First-principles data

Formula & Space group & Theory & Result \\
\hline
C$_{23}$H$_{27}$N$_3$O$_3$S & #1 & r2SCAN & r2SCAN band gap before spin-orbit correction 1.55 eV \\
NaCaGdF6 & P3 & r2SCAN & calculated bandgap energy 6.6 eV \\